HSE06 (partly with r²SCAN force constants) + T-matrix and Boltzmann transport run on cubic boron arsenide (space group F-43m, no. 216), P substitutional on B, charge +2, no free-carrier scattering, 1e20 defects/cm³ (remark: the same calculation in r2SCAN missed its lab check on dopants that give free carriers; from a small supercell, whose images affect the defect strongly) finished: mean phonon-defect scattering rate (1.5 THz) = 0.059 ns⁻¹, mean phonon-defect scattering rate (2 THz) = 0.22 ns⁻¹, mean phonon-defect scattering rate (3 THz) = 1.9 ns⁻¹, mean phonon-defect scattering rate (4 THz) = 24 ns⁻¹, mean phonon-defect scattering rate (6 THz) = 40 ns⁻¹, mean phonon-defect scattering rate (8 THz) = 14 ns⁻¹
PBEsol (partly with r²SCAN force constants) + T-matrix and Boltzmann transport run on zinc-blende boron phosphide (space group F-43m, no. 216), Ru substitutional on B, charge +1, no free-carrier scattering, 1e20 defects/cm³ (remark: the same calculation in r2SCAN missed its lab check on dopants that give free carriers; from a small supercell, whose images affect the defect strongly) finished: mean phonon-defect scattering rate (1.5 THz) = 0.48 ns⁻¹, mean phonon-defect scattering rate (2 THz) = 2.1 ns⁻¹, mean phonon-defect scattering rate (3 THz) = 51 ns⁻¹, mean phonon-defect scattering rate (4 THz) = 410 ns⁻¹, mean phonon-defect scattering rate (6 THz) = 59 ns⁻¹, mean phonon-defect scattering rate (8 THz) = 100 ns⁻¹
HSE06 (partly with r²SCAN force constants) + T-matrix and Boltzmann transport run on silicon, Zn interstitial defect, neutral, 1e20 defects/cm³ (remark: the same calculation in r2SCAN missed its lab check; from a small supercell, whose images affect the defect strongly) finished: mean phonon-defect scattering rate (1 THz) = 0.22 ns⁻¹, mean phonon-defect scattering rate (1.5 THz) = 1.7 ns⁻¹, mean phonon-defect scattering rate (2 THz) = 12 ns⁻¹, mean phonon-defect scattering rate (3 THz) = 300 ns⁻¹, mean phonon-defect scattering rate (4 THz) = 110 ns⁻¹, mean phonon-defect scattering rate (6 THz) = 120 ns⁻¹
PBEsol (partly with r²SCAN force constants) + T-matrix and Boltzmann transport run on beta-silicon nitride, As substitutional on N, 6h N site, charge +2, As relaxed off the site, like an interstitial beside a vacancy, no free-carrier scattering, 1e20 defects/cm³ (remark: the same calculation in r2SCAN missed its lab check on dopants that give free carriers; the defect's scattering is probably a little low; this method makes the pure crystal's conductivity far too high) finished: mean phonon-defect scattering rate (2 THz) = 16 ns⁻¹, mean phonon-defect scattering rate (3 THz) = 310 ns⁻¹, mean phonon-defect scattering rate (4 THz) = 340 ns⁻¹, mean phonon-defect scattering rate (6 THz) = 200 ns⁻¹, mean phonon-defect scattering rate (8 THz) = 180 ns⁻¹, mean phonon-defect scattering rate (12 THz) = 180 ns⁻¹